Calculated properties

HSE06 gives the (010) surface of KTl2Br3 [Immm] (13.1 Å film) an average nearest-neighbor distance of 3.214 angstrom, a vertical distance between the film's topmost and bottommost nuclei of 10.07 angstrom and a minimum interatomic distance of 3.167 angstrom. PBEsol predicts that GaAl3P2Sb2 [Cm, No. 8] has a bulk elastic modulus of 66 GPa. r²SCAN+rVV10 gives the (001) surface of Ni2PtF8 [C2/m] (4.2 Å film) (remark: not the ground state) a largest on-site spin moment of 1.697 μB. HSE03+SOC predicts that the (100) facet of CaMgGe [Pnma, No. 62] (t_film = 18.5 Å) has a computed direct band gap of 0.450 eV. r²SCAN+D3(BJ) gives a neutral V_In center (site 1 of 4) in In4Ga2P5As [Cm, No. 8] (36-atom supercell, referenced to the pure elements) (remark: doubtful: it includes the strain energy of another functional's geometry) a formation energy E_f of 4.12 eV. HSE06+D3(BJ) predicts that Sn3Ge2Se10 [C2/m, No. 12] has a computed VBM–CBM gap of 0.80 eV. r2SCAN gives Cu substituting for Nb in Nb4O5 [P42/nmc] (1 in 16) a substitution energy of 3.51 eV. PBEsol gives Sn2SO3 [R-3m] an εs of 9.2. r2SCAN gives a C_S center in V5S4 [I4/m, No. 87] (sublattice concentration 1/12) a D(E) averaged from about 0.4 eV below to about 0.4 eV above EF of 0.598 states/eV per atom. BLYP gives ScNbC2 [P6_3/mmc, No. 194] a D(E) averaged from about 0.4 eV below to about 0.4 eV above EF of 0.273 states/eV per atom. MACE-MPA-0 (machine-learned potential) gives a neutral H_i center in AgTl2AsSe4 [P1, No. 1] (32-atom supercell, referenced to the pure elements) a formation energy E_f of 0.23 eV. HSE06 predicts that a P_C center (site 2 of 2) in LiC2O2 [C2/m, No. 12] (sublattice concentration 1/20) has a substitution energy of 0.90 eV. PBEsol predicts that LaPtSb [P6_3/mmc, No. 194] (remark: doubtful: the cell's symmetry or starting geometry may have kept it from a lower structure) has an a-axis lattice constant of 4.553 angstrom and a unit-cell parameter c of 8.221 angstrom. PBEsol predicts that a neutral S_Au center in NaAuS2O8 [P2_1/c, No. 14] (48-atom supercell) has a computed largest Eg near the Fermi energy of 2.236 eV and a computed E_LUMO − E_HOMO of 0.845 eV. r2SCAN gives the (110) facet of VRuIrGa [F-43m, No. 216] (t_film = 8.5 Å) a surface energy of 2.04 J m-2. r2SCAN predicts that a neutral V_O center (site 1 of 6) in CuZn2WO6 [P1, No. 1] (30-atom supercell) has an avg. 1NN radial relaxation around the defect (+ outward, − inward) of 0.045 angstrom and a maximum host-atom displacement Δr_max of 0.773 angstrom.